{"formula": "aqueous-phase [Ga(OH)₄]−", "case": "singlet, tetrahedral structure", "xc": "ωB97M-V/SMD//B3LYP-D4 with 12 explicit outer waters", "mean sum of IAO partial charges on the outer water molecules [e]": -0.34}